Task: estimate the optB88-vdW result for an As-for-P substitution in AuPSe₄ (P-1) (1 in every 6 substituted) (remark: doubtful: it includes the strain energy of another functional's geometry).
Answer: substitution energy 0.52 eV

Q: What does LDA give for a Pb-for-Ga substitution (site 1 of 5) in ordered In₀.₃₇₅Ga₀.₆₂₅P₀.₂₅As₀.₇₅ (P1) (1 in every 10 substituted) (remark: doubtful: it includes the strain energy of another functional's geometry)?
A: The substitution energy is 1.43 eV.

Task: estimate the WC result for a Ge-for-O substitution (next to 2 Mg and 2 Mo) in majindeite (Mg₂Mo₃O₈) (1 in every 16 substituted) (remark: doubtful: it includes the strain energy of another functional's geometry).
Answer: substitution energy 6.01 eV

Task: estimate the OFR2 result for a Cd-for-Au substitution (5-fold site) in barium gold copper arsenide (Ba₂Au₃CuAs₄) (C222) (1 in every 9 substituted) (remark: doubtful: it includes the strain energy of another functional's geometry).
Answer: substitution energy 0.27 eV

Q: What does r2SCAN+SOC give for Ag substituting for Cu in Ca2AuCu (P4/mmm) (1 in 8) (remark: doubtful: it includes the strain energy of another functional's geometry)?
A: The substitution energy is -0.57 eV.

Q: What does r2SCAN+D3(BJ) give for a Bi-for-vanadium substitution (next to 6 Se) in ordered MoVS₁.₅Se₂.₅ (P3m1) (1 in every 6 substituted)?
A: The substitution energy is 4.50 eV.

Task: estimate the PET-MAD-S 1.6 (machine-learned potential) result for Cl substituting for C (site 2 of 2) in Ti5C4N (R-3m) (1 in 16).
Answer: substitution energy 0.64 eV

Q: What does GGA-PBEsol give for an I-for-Te substitution (site 1 of 7) in mercury zinc telluride (HgZn₆Te₇) (P1) (1 in every 14 substituted)?
A: The substitution energy is 0.62 eV.